DFT (LDA) run on pyrite-type lead dioxide (Pa-3, no. 205), C substitutional on O (C_O), 1 in every 16 substituted (remark: doubtful: it includes the strain energy of another functional's geometry) finished: ΔE_sub = 4.21 eV